Computed values

Within DFT-r2SCAN, Ti2Sb (P4/nmm) is found to have an E_form of -0.53 eV per atom.
Within r2SCAN+rVV10, KTlGa2I4 (P2/m) is found to have an occupied Ga 4s band center relative to the valence band maximum of -3.68 eV, a number of electrons in occupied 4p states per Ga atom of 1.0, a number of electrons in occupied 5p states per I atom of 5.3 and an occupied I 5p band center relative to the valence band maximum of -2.20 eV.
MgMn5FeO12 (P1) was studied in r2SCAN+U+rVV10, where its site-resolved magnetic moment (Fe) equals -3.94 μ_B.
Within r2SCAN+U+rVV10 shifted to the HSE06 gap, MnSb2F12 (P-1) is found to have a refractive index in the long-wavelength limit of 1.49, an electronic dielectric constant of 2.23, a n at 589 nm of 1.50, a long-wavelength birefringence of 0.006, a birefringence at a wavelength of 589 nm of 0.007 and a V_d of 62.
Within r2SCAN+rVV10 shifted to the HSE06 gap, Co(NH3)6(SeCN)Cl2 (C2/m) is found to have a n (E ∥ b, λ = 589 nm) of 1.71, a refractive index at 589 nm nearly normal to the ab plane of 1.72 and an index of refraction at 7° to the a-axis for a wavelength of 589 nm of 1.88.
Within r2SCAN+rVV10, CH4BaN6O4 (P-1) is found to have a valence-band separation E_v1 − E_v2 of 0.06 eV.
Within r2SCAN+U, BiMg30CoO32 (P4/mmm) is found to have a μ_0M of 0.038 T.
AgPd3Cl8 (C2/m) was studied in r2SCAN+rVV10, where its hull distance equals 56 meV per atom, its cohesive energy E_c equals 2.89 eV per atom and its mass density equals 4.23 g/cm3.